Task: estimate the r²SCAN result for PdZnAg2F6 [P21/c].
Answer: ΔHf -1.7 eV atom⁻¹

Task: estimate the r²SCAN+rVV10 result for Ba3SbP [Cmmm].
Answer: ΔHf -1.2 eV atom⁻¹

Task: estimate the r²SCAN result for Ag4CuCa5 [P4/mmm].
Answer: ΔHf -0.2 eV atom⁻¹

Task: estimate the r²SCAN result for NiPtGa2 [C2/m].
Answer: ΔHf -0.4 eV atom⁻¹

Q: What does r²SCAN give for TaDyO4 [P2/c]?
A: The ΔHf is -3.6 eV atom⁻¹.

Q: What does r²SCAN+rVV10 give for InHTe [C2/m]?
A: The ΔHf is -0.3 eV atom⁻¹.

Task: estimate the r²SCAN+U result for PuNaCl5 [C2/c].
Answer: ΔHf -2.0 eV atom⁻¹

Task: estimate the r²SCAN result for Rh3Ti [P63/mmc].
Answer: ΔHf -0.6 eV atom⁻¹

Q: What does r²SCAN+rVV10 give for HgCa2Cl6 [C2/m]?
A: The ΔHf is -2.1 eV atom⁻¹.

Task: estimate the r²SCAN result for Pd3BaSi [Imma].
Answer: ΔHf -0.7 eV atom⁻¹

Q: What does r²SCAN+rVV10 give for Pt2PdBr6 [C2/c]?
A: The ΔHf is -0.3 eV atom⁻¹.

Q: What does r²SCAN give for AlOsO4 [I41md]?
A: The ΔHf is -2.0 eV atom⁻¹.